Computed values

With HSE06, we obtain for Ga at the Si position in 4H-SiC (4H, Si(h) site, q = -1) (remark: from a small supercell, whose images affect the defect strongly) a d_Ga–C (3 nearest C) of 1.98 angstrom, a longitudinal force constant Φ_L(Ga–C) for the 3 C atoms nearest to Ga of 9.0 eV/Å², a d(Ga–C) for the 4th nearest C atom of 2.00 angstrom and a k_stretch(Ga–C) for the 4th nearest C of 8.2 eV/Å².